Calculated properties

| Formula | Case | Theory | Remark | Zero-point correction to the co-adsorption energy of both molecules before reaction [eV] | Zero-point correction to the reaction energy (from the separated reactants to the separated products) [eV] |
|---|---|---|---|---|---|
| Si0.5Ge0.5(100), with OH on each dimer's Si and H on its Ge, on alternate sides of the row | etch step (*GeH)(*Si)2Si(OH) + HF(g) + H2O(g) → (*GeH)(*Si)2SiF + H2O(g) + H2O(g) (HF replacing OH, with H2O as the proton's relay), at the Si that starts bonded to O at 1.66, Si at 2.35, Si at 2.36 and Ge at 2.47 Å, whose 1.66 Å bond breaks, 1.22 nm² cell | r2SCAN+rVV10 | one random arrangement of the alloy | 0.19 | 0.03 |
| (101) α-cristobalite SiO₂ bearing 4.9 OCH₃ groups per nm² | etch step (*O)3Si(OCH3) + HF(g) + NH3(g) → (*O)3SiF + CH3OH(g) + NH3(g) (HF replacing OCH3, with NH3 as the proton's relay), A_cell = 1.63 nm² | r2SCAN+rVV10 | - | 0.17 | 0.05 |